DFT results

crystal	symmetry	system	theory	remark	result
CaC₄S₄	#141	-	r2SCAN+D3(BJ)	-	average volume per atom 23.3 A^3/atom
Rb₂Cu₂HfS₄	#21	uniaxial [001] strain of +3%, laterally clamped	PET-MAD-S 1.6 (machine-learned potential)	without LO-TO splitting	top zone-centre optical mode 384 1/cm
LaRhGa3	I4mm	-	PBEsol	-	electronic DOS in a window of about ±0.2 eV centered on the Fermi energy 0.594 states/eV per atom; G_H 31.86 GPa; aggregate Young's modulus Y (VRH) 85.98 GPa; elastic constant C11 135.9 GPa; elastic constant C12 56.59 GPa; elastic constant C13 83.82 GPa
AuInTe2	I-42d	-	r2SCAN	-	theoretical density 7.054 g cm⁻³; average nearest-neighbor distance 2.766 Å; cell length a 6.441 Å; cell length c 12.87 Å; average of the 4 shortest interatomic distances from the Au site 2.742 Å
SrCa₂Au₃	#123	in the unit cell of SrCa₂Zn₃	PBEsol	-	c-axis resistivity–mean free path product 12.39 10⁻¹⁶ Ω m²
NbRuCu₂	#123	in the unit cell of NbRuIr₂	r2SCAN	-	calculated energy gap 0.00 eV
α-carbon monoxide	-	under an applied pressure of 1.5 GPa	HSE06+D3	-	average volume per atom 17.7 A^3/atom
InGaAlSb₃	#20	-	optB88-vdW	doubtful: it includes the strain energy of another functional's geometry	E_form -0.15 eV/atom
Li₂PdCu₉	#164	-	PET-OMat-S (machine-learned potential)	-	G_H 38.65 GPa; aggregate Young's modulus Y (VRH) 104.2 GPa; highest zone-center phonon frequency of the computed cell 414.1 1/cm; ΔH_mix relative to PdCu₃ (Pm-3m) and LiCu₃ (Pm-3m) -3.211 meV atom⁻¹; Poisson's ratio (Voigt–Reuss–Hill average) 0.348; longitudinal acoustic velocity (polycrystalline average) 4.599 km s⁻¹
ordered Ba₀.₅Sr₀.₅Mg₂	#216	-	SCAN	-	average volume per atom 32.7 A^3/atom
TaV₂S₆	#148	-	rVV10+SOC	-	electronic DOS in a window of about ±0.2 eV centered on the Fermi energy 0.602 states/eV per atom; highest spin magnetic moment among all atomic sites 1.047 μ_B; maximum absolute local orbital moment 0.011 μ_B
PdPtNi₂GeSi	#99	-1.6% strain applied along the [110] axis	r2SCAN	-	wavenumber of the lowest-lying optical phonon at the Brillouin zone centre (negative if imaginary) 88.31 1/cm
In₃GaN₂As₂	#8	(010)-plane biaxial strain: -1%	r2SCAN	-	energy difference ΔE with respect to the unstrained lattice 2.291 meV atom⁻¹; mean in-plane normal stress in the tension-positive convention -1.864 GPa
SrCaY₂Au₄Zn₄	#12	-	MACE-MPA-0 (machine-learned potential)	without LO-TO splitting	top zone-centre optical mode 161 1/cm
TiRhCu	#15	(010)-plane biaxial strain: +3%	PBEsol	-	electronic DOS in a window of about ±0.2 eV centered on the Fermi energy 0.529 states/eV per atom; energy difference ΔE with respect to the unstrained lattice 25.34 meV atom⁻¹; mean in-plane normal stress in the tension-positive convention 9.476 GPa
Pt3Pd	I4/mmm	+3% biaxial strain in the (001) plane	r2SCAN	doubtful	energy difference ΔE with respect to the unstrained lattice 10.77 meV atom⁻¹
Ta₂Sn	#139	-	HSE06	-	electronic DOS in a window of about ±0.2 eV centered on the Fermi energy 0.319 states/eV per atom; ⟨v_F⟩ 6.393 10⁵ m/s
Pb₄CdSTe₄	#166	-	mBEEF	-	calculated energy gap 0.59 eV
CaV2PdO8	P-3	-	PBEsol	-	bulk modulus B 39 GPa
TiAl₂Si	#63	-	rev-vdW-DF2	-	electronic DOS in a window of about ±0.2 eV centered on the Fermi energy 0.318 states/eV per atom
ordered Ba₀.₂₅Ca₀.₇₅S	#65	shear strain of +3% between the [001] and [100] directions	PET-MAD-S 1.6 (machine-learned potential)	-	energy difference ΔE with respect to the unstrained lattice 3.526 meV atom⁻¹; shear component of the stress tensor 1.454 GPa
Hf₄RhAg	#123	-	r2SCAN+SOC	-	average volume per atom 19.5 A^3/atom
InScO₃	#74	in the unit cell of YScO₃	r2SCAN	-	wavenumber of the lowest-lying optical phonon at the Brillouin zone centre (negative if imaginary) 42.69 1/cm
La4SnSe3	I4/mmm	-	MACE-MPA-0 (machine-learned potential)	-	wavenumber of the lowest-lying optical phonon at the Brillouin zone centre (negative if imaginary) 62.34 1/cm